Calculated properties

## MgYPd, (001) film, about 13 Å thick (on the ordered crystal's own axes)
HSE06 results
theoretical band gap: 0.0 eV

## ZrTaIr2 in P4/mmm, neutral Ir monovacancy, 32-site supercell
LDA results
density of states within about 0.4 eV of the Fermi level: 0.756 states/eV per atom

## CaThI6 in R-3
r²SCAN results
lattice constant a: 7.681 Å
lattice constant c: 21.25 Å

## Sn2Si5C in Cm, (010) surface, 7.7 Å film
LDA results
theoretical band gap: 0.0 eV